Computed values

| formula | space group | theory | formation energy [eV atom⁻¹] |
|---|---|---|---|
| Ca2Os2Ge2C | C2/m | HSE06 hybrid DFT | -0.42 |
| strontium copper yttrium sulfide SrCuYS3 | Cmcm | DFT (PBEsol) | -1.77 |
| lithium yttrium palladium germanide LiYPdGe | F-43m | PET-OMat-S (machine-learned potential) | -0.74 |
| Mg2AuIn | Fm-3m | DFT (PBEsol) | -0.31 |
| potassium yttrium sulfide KYS2 | P-3m1 | RPA@r2SCAN | -2.22 |
| scandium indium nitride Sc4In2N | I4/mmm | r2SCAN+rVV10 | -0.97 |
| HfCo2Cu | P4/mmm | r2SCAN meta-GGA | -0.10 |
| zinc aluminum hafnium oxide ZnAl2HfO6 | R3 | r2SCAN meta-GGA | -3.03 |
| potassium silver thallium iodide K2AgTlI4 | P2/m | r2SCAN meta-GGA | -1.18 |
| cesium hafnium fluoride Cs2HfF6 | Fm-3m | PET-MAD-S 1.6 (machine-learned potential) | -3.71 |
| Cu2MgSiO4 | C2/m | vdW-DF | -1.94 |
| tungsten molybdenum oxide W3MoO8 | Pmm2 | DFT-LDA | -2.31 |
| Zr2IrCo3 intermetallic | R-3m | DFT (PBEsol) | -0.50 |
| In2Al4AsSb5 | P3m1 | DFT (PBEsol) | -0.11 |
| Fr2K2OCl2 | I4/mmm | r2SCAN meta-GGA | -1.76 |
| lead platinum oxide PbPtO4 | Cmmm | MACE-MPA-0 (machine-learned potential) | -0.79 |